First-principles data

[PET-OMat-S+D3(BJ) (machine-learned potential)] TlAlPAs (space group P3m1, #156), (11-20) slab, thickness t = 10.3 Å: γ_surf = 0.5 J/m2
[PBE] CuPt-ordered InGaSb2, (11-20) slab, thickness t = 4.5 Å: γ_surf = 0.3 J/m2
[PET-MAD-S 1.6 (machine-learned potential)] HfSiC2 (space group P6_3mc, #186), (11-20) slab, thickness t = 8.3 Å: γ_surf = 1.5 J/m2
[PBEsol] NbGa3 (space group I4/mmm), (100) surface, 7.5 Å film: γ_surf = 1.8 J/m2
[PBEsol] CoNi (space group Pmmn), (001) surface, 17.1 Å film: γ_surf = 3.5 J/m2
[PBEsol] D023 zirconium trialuminide (space group I4/mmm, #139), (100) slab, thickness t = 8.0 Å: γ_surf = 1.9 J/m2
[PBE] scheelite hafnium germanate, (001) slab, thickness t = 10.4 Å (remark: doubtful: it includes the strain energy of another functional's geometry): γ_surf = 0.8 J/m2
[optB88-vdW] ZrCuSiAs (space group P4/nmm, #129), (100) slab, thickness t = 7.3 Å (remark: doubtful: it includes the strain energy of another functional's geometry): γ_surf = 1.8 J/m2
[WC] FeCo2Ni (space group I-4m2), (100) surface, 7.0 Å film (remark: doubtful: it includes the strain energy of another functional's geometry): γ_surf = 3.2 J/m2
[PET-OMAD-S (machine-learned potential)] B2 MgAu (space group Pm-3m, #221), (110) slab, thickness t = 20.8 Å: γ_surf = 0.9 J/m2
[EAM (force field)] W2Mo intermetallic (space group Fmmm, #69), (010) slab, thickness t = 11.1 Å: γ_surf = 2.4 J/m2
[PBEsol] CdZnO2 (space group Pmn21), (100) surface, 6.8 Å film: γ_surf = 0.8 J/m2
[PBE] calcium magnesium carbide CaMgC4 (space group Cm, #8), (010) slab, thickness t = 7.4 Å: γ_surf = 0.4 J/m2
[PBE] CrB-type NbB (space group Cmcm), (001) surface, 4.8 Å film: γ_surf = 3.3 J/m2
[PBE] hafnium titanium vanadium nitride HfTiVN3 (space group Imm2, #44), (010) slab, thickness t = 8.7 Å: γ_surf = 1.3 J/m2
[PBE] Cu3Au-type ZrIr3, (111) slab, thickness t = 11.5 Å: γ_surf = 2.4 J/m2
[PBE] scandium indium nitride ScInN2 (space group C2/m, #12), (010) slab, thickness t = 4.9 Å: γ_surf = 2.1 J/m2
[PET-MAD-S 1.6 (machine-learned potential)] tetrapalladium sulfide (Pd4S) (space group P-42_1c, #114), (001) slab, thickness t = 8.3 Å: γ_surf = 1.4 J/m2
[revPBE] rock-salt magnesium selenide, (001) slab, thickness t = 16.3 Å: γ_surf = 0.2 J/m2
[PBEsol] Sr2CuO3 (space group Immm), (010) surface, 3.9 Å film: γ_surf = 1.0 J/m2
[PET-OMat-S (machine-learned potential)] tantalum niobium nitride TaNbN2 (space group P-6m2, #187), (11-20) slab, thickness t = 4.4 Å: γ_surf = 2.2 J/m2
[PBEsol] niobium monophosphide (NbP) (space group I4_1md, #109), (110) slab, thickness t = 12.9 Å: γ_surf = 2.5 J/m2
[LDA] lanthanum nickel germanide LaNi2Ge2 (space group I4/mmm, #139), (100) slab, thickness t = 4.2 Å (remark: doubtful: it includes the strain energy of another functional's geometry): γ_surf = 1.5 J/m2
[PBEsol] scandium indium oxide ScInO3 (space group R-3, #148), (0001) slab, thickness t = 14.4 Å: γ_surf = 1.2 J/m2